We ran r2SCAN+rVV10 on InSbO3 (space group R3m, No. 160) and found that its volume is 15.5 Å³ per atom.

We ran the RPA on formation and cohesion (on r2SCAN's orbitals) on YMgCu4 intermetallic (space group Cmmm, No. 65) and found that its cohesive energy by the RPA is 3.28 eV per atom and its formation energy by the RPA is -0.17 eV per atom.

We ran r2SCAN on aluminum boride (AlB8) (space group P-1, No. 2) and found that its formation energy is -0.03 eV per atom.

We ran r2SCAN+U on NaAg2Cu2Fe5Se10 (space group I-4, No. 82) and found that its largest atomic moment is 3.69 μB, its magnetisation is 0.00 T and its lead of parallel spins over the best other order is -230 meV per magnetic atom.

We ran r2SCAN on lutetium indium carbide (Lu3InC) (space group Pm-3m, No. 221) and found that its calculated band gap is 0.00 eV.

We ran r2SCAN on ScRhCu2 intermetallic (space group P3, No. 143) and found that its formation energy is -0.51 eV per atom.

We ran r2SCAN on the (120) surface plane of palladium phosphide (Pd4P) (space group Pm, No. 6) and found that its surface energy is 1.33 J/m².

We ran r2SCAN on tungsten manganese boride (W5Mn2B6) (space group Amm2, No. 38) (remark: the magnetic order is undecided) and found that its magnetic moment is 0.00 μB per atom.

We ran r2SCAN on the (310) surface plane of lutetium nickel oxide (LuNi7O12) (space group Im-3, No. 204) and found that its surface energy is 1.72 J/m².

We ran r2SCAN+rVV10 on HgMnTe (space group P4/nmm) and found that its bulk modulus is 18 GPa.

When AsCl5 (space group P4/nmm, No. 129) is calculated with r2SCAN+rVV10, the density is 2.41 g/cm³, the energy above competing phases is 69 meV/atom and the cohesive energy is 2.21 eV/atom.

We ran an optimally tuned hybrid with spin-orbit coupling on lutetium magnesium tin oxide (Lu2MgSnO6) (space group P21/c, No. 14) and found that its calculated band gap is 6.63 eV.